DFT results

Within r²SCAN, CoRhPd (space group Cmcm) is found to have a G-modulus of 84.1 GPa, a Young's modulus of elasticity of 222 GPa, a Poisson's ratio of 0.32, a calculated density of 11 g/cc, a bulk modulus of 207 GPa and a universal elastic anisotropy index of 0.50.
Within r2SCAN+rVV10, C10H12O3 (space group P-1) is found to have an electron effective mass of 2.30 m0.
BiY4As2Te (space group P2/m) was studied in r2SCAN+rVV10, where its Te 5p-band center vs. E_F (occupied states) equals -4.09 eV.
Within r2SCAN+rVV10, SnPbPoSe (space group R3m) is found to have a Bader partial charge averaged over Pb sites of 0.78 e, a Bader partial charge averaged over Sn sites of 0.72 e, a Bader partial charge averaged over Po sites of -0.60 e and a Bader partial charge averaged over Se sites of -0.90 e.